First-principles data

amorphous InGaZnO4 of low density (4.75 g/cm³), O atom (neighbours Ga at 1.91 Å (which has 4 O), In at 2.05 Å (5 O), In at 2.25 Å (5 O), In at 2.65 Å (6 O)), defect-free, quenched sample 2, 1 eV broadening, energy scale calibrated to ZnO's measured peak / r²SCAN with half a core hole (remark: not checked against measurements; a learned potential made the glass) / peak cross-section of the O K-edge absorption (1st of 3 peaks) 0.88 Mb / peak cross-section of the O K-edge absorption (2nd of 3 peaks) 0.97 Mb / peak cross-section of the O K-edge absorption (3rd of 3 peaks) 1.02 Mb